Computed values

Q: What does r2SCAN+D3(BJ) give for a neutral Se vacancy (site 2 of 4) in NbW3Se8 [Pmm2] (24-atom cell, from the pure elements)?
A: The formation energy is 3.0 eV.

Q: What does GGA-PBE give for the neutral point defect P<sub>i</sub> in B<sub>2</sub>PSb [P3m1, #156] (36-atom cell, μ<sub>i</sub> = μ<sub>i</sub>(pure element))?
A: The formation energy is 3.7 eV.